Q: What does GGA-PBE give for GeSi3O8 in R3m (remark: doubtful)?
A: The mh* (harmonic average over directions) is 1.786 mₑ.

Task: estimate the GGA-PBEsol result for tetragonal Ga2LuLaO6 in I-42m (remark: doubtful).
Answer: mh* (harmonic average over directions) 0.987 mₑ

Q: What does r²SCAN give for an ultrathin sheet of BiSbSeTe2 (in-plane uniaxial ε = +4.5%, ⊥ shortest lattice translation, other dimensions kept constant)?
A: The mh* (harmonic average over directions) is 0.457 mₑ, the total energy per atom referenced to zero strain is 12.86 meV atom⁻¹ and the 2D uniaxial stress σ (positive in tension) is 2.870 N/m.

Task: estimate the LAK result for monoclinic InScY6N8 in P2/m.
Answer: mh* (harmonic average over directions) 0.508 mₑ